Calculated properties

1. O vacancy with one H inside, in amorphous InTaO (cation ratio In:Ta = 5:1): HISS (remark: a learned potential made the glass; not checked against measurements; leaves out levels buried in the valence band) σ of the occupied KS defect level over sites, charge -1 0.25 eV